Compound & Space group & Method & Result \\
\hline
Mg$_3$MnO$_8$B$_2$ & #12 & r²SCAN+U & elastic constant (C46) -9.5 GPa \\
Ca$_5$TiSn$_4$B$_{10}$O$_{30}$ & #2 & HSE06 & calculated band gap 4.99 eV \\